{"compound": "Cd3FeCu2O6", "space_group": "C2/m", "method": "GGA-PBEsol", "mean distance from the Cd site to its 8 nearest neighbours [Å]": 2.471}